Calculated properties

| Formula | Theory | Energy of reaction with atomic F [eV] |
|---|---|---|
| F2(HO)Si–OH | CCSD(T) (PySCF, jul-cc-pV(D+d)Z) | -1.069 |